Calculations on BaIr$_{2}$Sn$_{4}$ in Pnma with r2SCAN meta-GGA yield a formation enthalpy of -0.45 eV atom⁻¹. With r2SCAN meta-GGA, we obtain for YbZrSi$_{2}$O$_{7}$ in C2 a formation enthalpy of -3.31 eV atom⁻¹.